Calculated properties

We ran r2SCAN on Ti2FeSi2 (20-1) (C2/m, monoclinic) (Ti termination above Si, Ti and Si) and found that its outer atoms move out from slab middle (Ti) is -0.13 Å.
We ran r2SCAN on the (100) surface of Ni3B (Pnma) (ending in Ni over B) and found that its outer atoms move out from slab middle (Ni) is -0.23 Å.
We ran r2SCAN+U on the (110) surface of Mn2Sc2O7 (Fd-3m) (ending in half a plane of O over half a plane of MnSc, half a plane of O and MnScO3) and found that its outer atoms move out from slab middle (O) is -0.16 Å.
We ran r2SCAN on the (110) surface of LaB3O6 (C2/c) (ending in O over O and B) and found that its outer atoms move out from slab middle (O) is -0.04 Å.
When Pd(SeO3)2 (001) (P2_1/c, monoclinic) (half a plane of O termination above half a plane of O and Se) is calculated with r2SCAN, the outer atoms move out from slab middle (O) is -0.22 Å.
We ran r2SCAN on YTiSi (100) (P4/nmm, tetragonal) (YTiSi termination above YTiSi) and found that its outer atoms move out from slab middle (Y) is -0.03 Å, its outer atoms move out from slab middle (Ti) is -0.10 Å and its outer atoms move out from slab middle (Si) is -0.17 Å.
When Sr6YFe(BO3)6 (11-20) (R-3, rhombohedral) (SrO termination above Sr) is calculated with r2SCAN+U, the outer atoms move out from slab middle (Sr) is -0.20 Å and the outer atoms move out from slab middle (O) is 0.00 Å.
When the (100) surface of ScRhTe (F-43m) (ending in half a plane of Rh over ScTe) is calculated with r2SCAN, the outer atoms move out from slab middle (Rh) is -0.44 Å.
When LaIrO3 (010) (Pnma, orthorhombic) (half a plane of Ir termination above O) is calculated with r2SCAN, the outer atoms move out from slab middle (Ir) is -0.30 Å.
When Ba2NiO4 (110) (I4/mmm, tetragonal) (half a plane of O termination above Ba2NiO2) is calculated with r2SCAN, the outer atoms move out from slab middle (O) is -0.26 Å.
When C8H11NO7 (10-1) (P-1, triclinic) (H termination above H2O) is calculated with r2SCAN+rVV10, the outer atoms move out from slab middle (H) is -0.41 Å.
We ran r2SCAN on ThSi2-type YSi2 (001) (Si termination above Y) and found that its outer atoms move out from slab middle (Si) is -0.26 Å.
We ran r2SCAN on Y4Si2O7S3 (101) (I4_1/amd, tetragonal) (half a plane of S termination above Si) and found that its outer atoms move out from slab middle (S) is -0.12 Å.
When the (010) surface of YCoAl2 (Cmcm) (ending in Y over 2 Al) is calculated with r2SCAN, the outer atoms move out from slab middle (Y) is -0.24 Å.
When V8O15 (1-10) (P-1, triclinic) (half a plane of O termination above half a plane of V, 2 O, V, half a plane of O and O) is calculated with r2SCAN, the outer atoms move out from slab middle (O) is -0.02 Å.
When the (10-10) surface of YPdIn (P-62m) (ending in half a plane of YPdIn over In) is calculated with r2SCAN, the outer atoms move out from slab middle (In) is 0.10 Å, the outer atoms move out from slab middle (Pd) is -0.28 Å and the outer atoms move out from slab middle (Y) is -0.33 Å.